DFT-HSE06 gives a H interstitial paired with substitutional S in Si (charge 0, spin 1/2, about C3v symmetry, nucleus: H with 1 Si at 1.52 Å, part of the defect, 5.9 Å from the atom with the most spin) (remark: the cell is far too small for this state) a ¹H isotropic hyperfine coupling constant of 6.54 MHz, an electron–nuclear dipolar coupling A_dip of ¹H (A∥ = A_iso + 2A_dip) of 0.10 MHz, a ∫(ρ↑ − ρ↓) dV over the atom's Voronoi cell of 0.003 electrons and a s contribution to the site's PAW-sphere spin magnetisation of 0.002 electrons.
DD-PBE0 on HSE06 geometries predicts that a H interstitial paired with a Ga antisite on the As site in GaAs (charge 0, spin 1/2, about Cs symmetry, nucleus: H with 2 Ga at 1.66 to 1.69 Å, part of the defect, 1.69 Å from the atom with the most spin) has a ¹H isotropic hyperfine coupling constant of -6.34 MHz, an electron–nuclear dipolar coupling A_dip of ¹H (A∥ = A_iso + 2A_dip) of 3.33 MHz and a ∫(ρ↑ − ρ↓) dV over the atom's Voronoi cell of 0.042 electrons.
r2SCAN on HSE06 geometries predicts that F on O's site next to interstitial H in HfSiO4 (I41/amd) (charge +1, spin 1/2, about C1 symmetry, nucleus: H with 2 O at 1.82 to 2.06 Å, 1 Si at 1.98 Å and 1 F at 2.01 Å, part of the defect and with the most spin) (remark: this charge is never the stable one) has a ¹H isotropic hyperfine coupling constant of 1240 MHz, an electron–nuclear dipolar coupling A_dip of ¹H (A∥ = A_iso + 2A_dip) of 5.17 MHz and a ∫(ρ↑ − ρ↓) dV over the atom's Voronoi cell of 0.623 electrons.
PBEsol on HSE06 geometries predicts that a H interstitial paired with a H interstitial in alpha-quartz GeO2 (charge +1, spin 1/2, about C1 symmetry, nucleus: H with 1 O at 0.98 Å, part of the defect, 2.81 Å from the atom with the most spin) (remark: this charge is never the stable one) has a ¹H isotropic hyperfine coupling constant of 24.3 MHz, an electron–nuclear dipolar coupling A_dip of ¹H (A∥ = A_iso + 2A_dip) of 5.79 MHz and a ∫(ρ↑ − ρ↓) dV over the atom's Voronoi cell of 0.020 electrons.
PBEsol on HSE06 geometries gives Sc on Al's site next to interstitial H in wurtzite AlN (P63mc) (charge 0, spin 1/2, about Cs symmetry, nucleus: H with 2 Al at 2.01 Å, 1 Sc at 2.03 Å and 3 N at 2.09 to 2.15 Å, part of the defect and with the most spin) (remark: this charge is never the stable one) a ¹H isotropic hyperfine coupling constant of 922 MHz, an electron–nuclear dipolar coupling A_dip of ¹H (A∥ = A_iso + 2A_dip) of 2.03 MHz and a ∫(ρ↑ − ρ↓) dV over the atom's Voronoi cell of 0.462 electrons.
r2SCAN on HSE06 geometries predicts that a H interstitial paired with Ta substituting for Hf in monoclinic HfO2 (P21/c) (charge +1, spin 1/2, about C1 symmetry, nucleus: H with 1 O at 0.98 Å and 1 Ta at 2.35 Å, part of the defect, 2.35 Å from the atom with the most spin) (remark: this charge is never the stable one) has a ¹H isotropic hyperfine coupling constant of 21.8 MHz, an electron–nuclear dipolar coupling A_dip of ¹H (A∥ = A_iso + 2A_dip) of 4.60 MHz and a ∫(ρ↑ − ρ↓) dV over the atom's Voronoi cell of 0.021 electrons.